First-principles data

Si at the Σ19 (331)[1-10] symmetric-tilt GB of fcc Al, taking the place of aluminum atoms, 5.75 solute atoms per square nanometre by PBEsol + Landauer transport (remark: the same calculation in r2SCAN missed its lab check on pure metals' clean boundaries; may not be converged) → solute-induced increase in specific grain boundary resistance 0.003 fΩ m², specific resistance (resistance × area) 0.341 fΩ m², average electron reflection coefficient 33.2 %, Landauer conductance per unit area 0.9720 ×10¹⁵ S/m²
surface reaction SiH3Br_ads → SiH3_ads + Br_ads on C54-type TiSi2(131) terminated by both Si and Ti atoms (axis convention a < b < c) by harmonic transition-state theory on rev-vdW-DF2 (remark: this method missed its lab check on barriers; the saddle has no imaginary mode on a rigid slab; it probably has a faster way to split; the saddle is mainly another motion than the bond's breaking) → log10 of the forward rate coefficient in s⁻¹ at 200 °C 8.1, log10 of the forward rate coefficient in s⁻¹ at 300 °C 8.9, log10 of the forward rate coefficient in s⁻¹ at 400 °C 9.5, log10 of the site-normalized backward rate constant in s⁻¹ at unit coverages, 300 °C -0.8, log10 of the probability of reaction per surface impingement from the gas at 300 °C 0.0
bare GaN(10-10), ordered monolayer of the alcohol C18H38O (R-OH → RO* + H*, R = octadecyl, H* on a surface anion), 4.06 molecules per nm², 2 per cell by r2SCAN+rVV10 on rev-vdW-DF2 geometries (remark: not checked against measurements) → ΔE_rxn per molecule (vs uncoated surface + gas, negative if favourable) -4.12 eV
3C-silicon carbide, native Si interstitial, μ_tot(q = +3) = 1 μB, μ_tot(q = +2) = 2 μB by DD-r2SCAN (remark: the spin is unsure; depends on the cell's size; such values missed their lab check) → Franck–Condon relaxation energy in charge state +3 after a vertical transition from charge state +2 0.15 eV, Huang-Rhys parameter for charge state +3, from the relaxed geometry of charge state +2 1.7, effective phonon frequency ħΩ for charge state +3 in the +3/+2 configuration coordinate diagram 64 meV, Franck–Condon relaxation energy in charge state +2 after a vertical transition from charge state +3 0.13 eV, Huang-Rhys parameter for charge state +2, from the relaxed geometry of charge state +3 1.6, effective phonon frequency ħΩ for charge state +2 in the +3/+2 configuration coordinate diagram 53 meV
pristine (110) facet of rutile-phase GeO2, etch step *OH + *OH → *O + H2O(g) (H2O forming from OH and a neighbouring OH; once the site has reacted with 2 HF), 1.07 nm² surface cell by rev-vdW-DF2//r2SCAN+rVV10 (remark: not checked against measurements; other bonds change too; sensitive to the slab's thickness; the initial surface may have a lower form) → reaction energy (to the separated products, at the best site found) 1.77 eV
Ge dangling bond (back-bonds to two Ge and one Si) near the interface of SiO2 on strain-relaxed Si0.25Ge0.75(001), 0.5 Å into the Si0.25Ge0.75 from interface 2, total charge -1, reaction: Ge-H + H in a bond of the channel → bare Ge + H2 by HSE06 (remark: one path at one site in one model; the bonds that change differ from those named; this method missed its lab check) → energy of the initial state relative to the neutral dangling bond alone, H2 in the gas and an electron at the conduction edge of Si0.25Ge0.75 -0.76 eV, energy of the transition state relative to the neutral dangling bond alone, H2 in the gas and an electron at the conduction edge of Si0.25Ge0.75 0.37 eV
bare Ge(100), with buckled dimers (p(2×2)), C atom (in CH3Al; bonded to 3 H and Al) of the adsorbed product of the step AlMe2* → AlMe* + Me* (earlier: AlMe3 monomer dissociates at its bond to Me), coverage 0.78 per nm² by r2SCAN+rVV10 (remark: the product may have lower forms) → interatomic distance between bonded C and H atoms 1.09 angstrom, interatomic distance between bonded C and Al atoms 1.95 angstrom, vertical distance above the highest heavy atom of the adsorbate-free surface 1.8 angstrom
bare (111)-oriented gold surface, ordered monolayer of the alcohol C12H26O (R-OH → RO* + ½ H2, R = dodecyl), molecular coverage 4.58 nm⁻², 1 per periodic cell by BEEF-vdW on rev-vdW-DF2 geometries (remark: not checked against measurements; without the herringbone reconstruction) → ΔE_rxn per molecule (vs uncoated surface + gas, negative if favourable) 0.39 eV, φ (uncoated substrate) 5.34 eV
pristine (110) facet of rutile-phase SnO2, etch step *OH + *OH → *O + H2O(g) (H2O forming from OH and a neighbouring OH; once the site has reacted with 2 HCl), 1.29 nm² surface cell by transition-state theory on HSE06-D3(BJ)//r2SCAN+rVV10 (remark: not checked against measurements; sensitive to the slab's thickness; the initial surface may have a lower form; the products lie above the transition state) → barrier-crossing rate constant at 25 °C, expressed as log10(k/s⁻¹) -24.3, barrier-crossing rate constant at 250 °C, expressed as log10(k/s⁻¹) -8.1, barrier-crossing rate constant at 600 °C, expressed as log10(k/s⁻¹) 0.6
surface reaction Al(C2H5)I2* → AlI2* + C2H5* on θ-phase CuAl2(101) (Al/Cu termination) by harmonic transition-state theory on optB88-vdW//rev-vdW-DF2 (remark: the same calculation in rev-vdW-DF2 missed its lab check on barriers) → log10 of the forward rate coefficient in s⁻¹ at 200 °C 5.2, log10 of the forward rate coefficient in s⁻¹ at 300 °C 6.3, log10 of the forward rate coefficient in s⁻¹ at 400 °C 7.1, log10 of the site-normalized backward rate constant in s⁻¹ at unit coverages, 300 °C 9.1, log10 of the probability of reaction per surface impingement from the gas at 300 °C 0.0
bixbyite indium sesquioxide (Ia-3), vacancy on the In sublattice adjacent to Mg at the In position, first In site 6-coordinate by O, mean 2.18 Å, second In site 6-coordinate by O, mean 2.19 Å, spin-only moments 2 μB (charge 0) and 1 μB (charge -1) by HISS → ΔQ in the one-dimensional configuration coordinate diagram (0/-1) 4.63 amu^½ Å, maximum atomic displacement between charge states 0 and -1 0.65 angstrom
amorphous In-Ga-O with In:Ga = 2:1, O atom (bonded to 3 In and 1 Ga; 3.83 Å from the defect) at an O vacancy holding one H (charge -1; as H on metal; the missing O was bonded to 1 In and 2 Ga; nearest metals In at 1.7 Å, Ga at 1.9 Å, Ga at 2.4 Å, In at 3.2 Å and Ga at 3.4 Å) by LAK on r2SCAN geometries (remark: such values missed their lab check; a learned potential made the glass; it may ionize in a larger cell; metals trap two of the electrons, and in HSE06 such forms are almost never as stable as charge +1) → electric quadrupole coupling constant C_Q of the O-17 nucleus -2.85 MHz
clean Cu2O(111) slab, C atom (bonded to 3 F and C; one of 2 alike) of intact adsorbed hexafluoroacetylacetone (enol), surface coverage 0.81 nm⁻² by r2SCAN ΔSCF on r2SCAN+rVV10 geometries (remark: its lab check passed, but had no case like this; another termination may be more stable; the surface is metastable, as it has a lower form; includes a rearrangement of the slab; at best metastable, as a reacted form is lower; less sure, as electrons probably drifted into a level that the hole pulls down) → EB(C 1s) (adsorbate-free surface E_vac = 0, calibrated to one experimental line) 296.83 eV
reaction Al(CH3CH(CH2)CH3)(iPr-amd)* → Al(CH3CH(CH2)CH3)* + iPr-amd* on Al/Cu-terminated η2-CuAl(001) (axes b < c < a), iPr-amd: N,N'-diisopropylacetamidinate by harmonic transition-state theory on r2SCAN+rVV10//rev-vdW-DF2 (remark: the same calculation in rev-vdW-DF2 missed its lab check on barriers) → log10 of the forward rate coefficient in s⁻¹ at 200 °C 2.3, log10 of the forward rate coefficient in s⁻¹ at 300 °C 4.4, log10 of the forward rate coefficient in s⁻¹ at 400 °C 5.8, log10 of the site-normalized backward rate constant in s⁻¹ at unit coverages, 300 °C 6.2
a Si vacancy with added 4 H near the interface of HfO2 on Si(001), 3.1 Å into the Si from interface 1, the upper (001) face of Si against HfO2 by HSE06 (remark: one site in one model; includes a wider rearrangement of the stack; not checked against measurements) → binding energy of 4 H relative to free atoms (positive = bound), in charge state 0 before and after 11.51 eV
amorphous In-Zn-O with In:Zn = 1:2, Zn atom (bonded to 4 O; 2.88 Å from the defect) at interstitial H (charge -1; as H on metal; nearest metals Zn at 1.6 Å, In at 1.8 Å, Zn at 2.4 Å, Zn at 2.9 Å and Zn at 3.1 Å) by LAK on r2SCAN geometries (remark: such values missed their lab check; a learned potential made the glass; usually not the lowest form at this charge) → zinc-67 quadrupolar coupling C_Q 25.8 MHz
aluminum nitride, Mg at the Al position adjacent to B at the Al position, charge +1, spin 1, about Cs symmetry, nucleus: Al with 4 N at 1.87 to 1.92 Å, 1.92 Å from the atom with the most spin by PBEsol on HSE06 geometries (remark: the isotropic part lacks core polarization) → ²⁷Al isotropic hyperfine coupling constant -10.4 MHz, ²⁷Al dipolar hyperfine coupling b (A∥ = a_iso + 2b) 0.53 MHz
reaction Mo(PhEt)2* + O* → Mo(PhEt)* + cyclo[C(CH2CH3)CHCH(O)CHCHCH]* on Mo(111), PhEt: ethylbenzene by harmonic transition-state theory on r2SCAN+rVV10//rev-vdW-DF2 (remark: the same calculation in rev-vdW-DF2 missed its lab check on barriers; an adsorbate's ring lies on the surface, and has nearly left its metal; the barrier may be far too high, as the path may not begin at the reactant's lowest pose; only an estimate, as no saddle converged) → log10(kf/s⁻¹) at 200 °C, per site at unit coverages 7.0, log10(kf/s⁻¹) at 300 °C, per site at unit coverages 8.0, log10(kf/s⁻¹) at 400 °C, per site at unit coverages 8.6
Sb2Te3, recoiling Sb atom, tetradymite structure, bonded to 6 Te, 140-atom cell at 0 K, at r2SCAN+rVV10's lattice, kicked along [-0.07 1 -0.93 -0.04], 44° from pointing at a bonded neighbour, on a line that passes 2.0 Å from the Sb atom 3.8 Å ahead, one trajectory after a recoil of 9.95 eV by r2SCAN molecular dynamics → primary knock-on atom (PKA) kinetic energy Ek at a simulation time of 8.03 fs 9.73 eV, primary knock-on atom (PKA) kinetic energy Ek at a simulation time of 10.9 fs 9.52 eV, primary knock-on atom (PKA) kinetic energy Ek at a simulation time of 16.73 fs 8.90 eV, primary knock-on atom (PKA) kinetic energy Ek at a simulation time of 22.79 fs 8.00 eV, primary knock-on atom (PKA) kinetic energy Ek at a simulation time of 36.19 fs 5.77 eV, primary knock-on atom (PKA) kinetic energy Ek at a simulation time of 52.06 fs 4.24 eV
monoclinic hafnium dioxide, native O interstitial adjacent to Ti at the Hf position, charge +1, spin 1/2, about C1 symmetry, nucleus: O with 1 O at 1.36 Å and 3 Hf at 2.17 to 2.75 Å, part of the defect and with the most spin by HSE06 (remark: the sign means little, as η is near 1) → oxygen-17 quadrupole coupling constant (QCC) 14.4 MHz, nuclear quadrupole coupling asymmetry η 0.92
bare alpha-Al2O3 (0001), Ti atom (bonded to 4 Br, and to 3 O of the surface) of intact adsorbed TiBr4, surface coverage 0.73 nm⁻² by r2SCAN ΔSCF on r2SCAN+rVV10 geometries (remark: its lab check passed, but had no case like this; partly dissociated, with a bond stretched by over 18%; its calibration, in a metal, may not carry over; less sure, as electrons probably drifted into a level that the hole pulls down; less sure for a transition metal in a compound) → EB(Ti 2p3/2) (adsorbate-free surface E_vac = 0, calibrated to one experimental line) 463.10 eV
AlH(MeCp) adsorbed on Al-terminated D023-ZrAl3(110) by rev-vdW-DF2 → shortest bond from adsorbate Al to surface Al 2.64 angstrom, shortest Al-Zr distance (adsorbate Al, surface Zr) 2.69 angstrom, shortest H-Al distance (adsorbate H, surface Al) 1.77 angstrom, longest C–C bond in the adsorbed species 1.49 angstrom, longest Al-C bond length in the adsorbate 2.47 angstrom, d_Al–H of the adsorbed species 1.81 angstrom
Si(110), with one H on each top Si atom, then modified (H replaced by F: 2.4 per nm²), recoil ejection of F from the surface, kick along the outward normal to the F atom, which has 1 F-Si bond to the surface and is outermost, 1.25 nm² cell at 0 K, one trajectory after a recoil of 7.028 eV by r2SCAN molecular dynamics → vertical rise Δz of F at 6.6 fs 0.54 angstrom, vertical rise Δz of F at 14.26 fs 1.06 angstrom, vertical rise Δz of F at 23.14 fs 1.57 angstrom, vertical rise Δz of F at 33.64 fs 2.04 angstrom, vertical rise Δz of F at 47.14 fs 2.55 angstrom, vertical rise Δz of F at 62.14 fs 3.02 angstrom
Al(CH3)2Cl adsorbate on the NiAl(110) slab with mixed Al–Ni termination and a pre-existing adlayer of 3.2 PF3 units per nm², surface cell area 0.94 nm² by RPBE//rev-vdW-DF2 (remark: the same calculation in rev-vdW-DF2 missed its lab check on clean surfaces; it may split as it lands) → energy of adsorption (negative = exothermic) 0.74 eV, E_ads − E_ads(clean surface), positive if weaker 0.99 eV
quartz (silicon dioxide) (P3221), vacancy on the O sublattice adjacent to C at the Si position, total magnetic moment 0 μB for q = +2 and 1 μB for q = +1, metastable configuration at q = +1 by HSE06 (remark: one charge is never the lowest (negative U); an unsure charge correction; such barriers missed their lab check, and real ones can be far lower) → ΔEb for hole capture, q = +1 (classical, from potential energy curves along the configuration coordinate) 0.40 eV, nonradiative hole capture barrier in the Marcus approximation, charge state +1 before capture 0.47 eV
vacancy of Pt beside an adatom of H in free-standing monolayer 1T-PtSe2 by rev-vdW-DF2 (remark: an unsure charge correction; such values missed their lab check) → (1−/2−) double acceptor level above the valence band 2.02 eV, (1−/2−) double acceptor level below the conduction band -0.72 eV, (-1/-2) transition level referenced to vacuum -3.84 eV
amorphous Ga-Zn oxide (Ga:Zn = 1:1), O atom (of a hydroxyl; neighbours Ga at 1.83 Å (which has 4 O), Ga at 1.92 Å (5 O); H at 1.013 Å; 1.01 Å from the defect) at interstitial H (charge +1; as a hydroxyl; nearest metals Zn at 2.5 Å, Ga at 2.5 Å, Ga at 2.5 Å, Ga at 2.6 Å and Zn at 2.8 Å) by r2SCAN (remark: such values missed their lab check; a learned potential made the glass; includes a lasting rearrangement of the glass) → electric quadrupole coupling constant C_Q of the O-17 nucleus 7.39 MHz, asymmetry parameter of the nuclear quadrupole interaction 0.35
reaction Pt(MeCp)(CH3)3(g) + CH3CH2OH(g) → Pt(s) + cyclo[C(CH2)CHCHCHCH](g) + CH3CHO(g) + 3 CH4(g) by RPBE//rev-vdW-DF2 (remark: this method missed its lab check, putting depositions too far uphill) → electronic reaction energy ΔEr -1.53 eV, free energy of reaction, ΔGr, at 200 °C and a partial pressure of 1 bar for each gas -3.65 eV, free energy of reaction, ΔGr, at 300 °C and a partial pressure of 1 bar for each gas -4.04 eV, free energy of reaction, ΔGr, at 400 °C and a partial pressure of 1 bar for each gas -4.42 eV
h-BN-like ZnS with 41.7% Mg substitution on the cation sublattice, layers constrained to be planar, unstressed, disorder represented by a single Zn28Mg20S48 quasirandom cell by HSE06 on r2SCAN+rVV10 geometries (remark: not checked against measurements) → total energy difference with respect to the wurtzite phase 228.7 meV per formula unit
aqueous cleavage of the Si-C bond of Si(OH)2-CH2 in the ring Si(OH)2CH2(SiH2CH2)2 (a cluster model of SiC or SiCO) by HF, 3 additional explicit waters, 1 M etchant, alternative (not the lowest) path, dissociative mechanism by ωB97M-V/C-PCM//B3LYP-D4 (remark: this method missed its lab check) → ΔG‡(25 °C, largest rise from reactants or any earlier minimum) 187.6 kJ mol⁻¹
diniobium nitride (P-31m), F at a vacancy trap on the N sublattice, most favorable of the nonequivalent N sites, F in 6-fold Nb coordination, counting the cost of creating the vacancy, chemical potentials of F from gaseous F2 and of N from its elemental phase by r2SCAN+rVV10 on rescaled r2SCAN geometries (remark: not checked against measurements) → solution energy without ZPE correction 1.93 eV, ZPE-corrected solution energy (ZPE from r2SCAN) 1.94 eV
Ir(111) with no preadsorbed species, band of the rock of CH3 bonded to N (the 2nd highest in wavenumber of 3 such; one mode per cell) at the reacting site after the step SiMe3* → SiMe2* + Me* (earlier: SiMe3(NMe2) dissociates at its bond to NMe2), cell area 1.0 nm² by r2SCAN+rVV10 (remark: not checked against measurements; the product may have lower forms) → infrared intensity per cell for polarization perpendicular to the surface 0.0 km/mol